Calculated properties

La₆RhCo₂ (space group P-31m, trigonal), (11-20) face, 10.4 Å film by AM05 => work function 1.78 eV
Ca₃Ni₆Cu₂Al (space group C2/m, monoclinic), neutral vacancy on the Cu sublattice (V_Cu), 36-atom cell by DFT-r2SCAN => DOS within ~0.4 eV of EF 0.617 states/eV per atom
Zr₅Pb₃Sb (space group P6₃/mcm, hexagonal), neutral Zr-on-Pb antisite defect (Zr_Pb), 36-atom cell by DFT-r2SCAN => mean outward NN displacement Δr around the defect 0.028 Å, maximum change in position of a host atom 0.127 Å
BaLaS₂F (space group P4/nmm, tetragonal), (100) face, 6.3 Å film by DFT-r2SCAN => average nearest-neighbor distance 2.625 Å, separation of the film's two opposite outermost atomic planes 4.412 Å, closest atom–atom distance 2.464 Å
Rh₄CuNiAl₆ (space group C2/m, monoclinic) by DFT-HSE06 => enthalpy of formation -1.03 eV atom⁻¹
Zr₂Sn₂S₇Se (space group Pm, monoclinic), nanosheet, 2 layers by DFT (LDA) (remark: doubtful) => conduction band minimum below the vacuum level 6.44 eV
Ta5WMo4 (space group P4/mmm), (110) surface, 4.5 Å film by r2SCAN+D3(BJ) => surface energy 3.42 J m-2
LaCu₂P₂, thin (10-11)-oriented layer, about 12 Å thick (on the ordered crystal's own axes), with Zr for the outermost La by DFT-r2SCAN => calculated band gap 0.00 eV